* Al1 La9 Sn2 (No. 123), neutral point defect Al_La (site 1 of 4), 24-atom supercell, referenced to the pure elements: HSE (remark: doubtful: it includes the strain energy of another functional's geometry) formation energy -0.56 eV
* La8P3Se5 (R-3m), neutral Se vacancy (site 1 of 3), 32-atom cell, from the pure elements: MACE-MPA-0 (machine-learned potential) formation energy 4.67 eV
* O3 Pm2 (No. 164), neutral point defect Oᵢ, Pm-rich environment, 30 atoms per supercell: r²SCAN formation energy 7.33 eV
* Pb3 S3 Se1 Sn1 (No. 8), neutral point defect Pb_Sn (next to 6 S), 48-atom supercell, referenced to the pure elements: r²SCAN (remark: doubtful: it includes the strain energy of another functional's geometry) formation energy -0.51 eV